Calculated properties

Compound  Space group  Method  Formation energy [eV per atom]  expt.
SnSe  #107  r2SCAN+rVV10  -0.44  SnSe (Pnma): formation enthalpy -88.7 kJ/mol (298.15 K)
stranskiite (CuZn2(AsO4)2)  -  r2SCAN+U  -1.49  -
Ti5CN4  #166  optB86b-vdW  -1.77  -
Ho2AlS  #166  r2SCAN+rVV10  -1.31  -
KGd2CuS4  #63  DFT (r2SCAN)  -1.90  -
ilmenite-type MgGeO3  #148  hybrid DFT (HSE06)  -2.20  MgGeO3 (phase not stated): formation enthalpy -1208.3 kJ/mol (298 K)
AgCuInGaTe4  #82  hybrid DFT (HSE06)  -0.42  -
LaGa2H2  #164  DFT (r2SCAN)  -0.57  -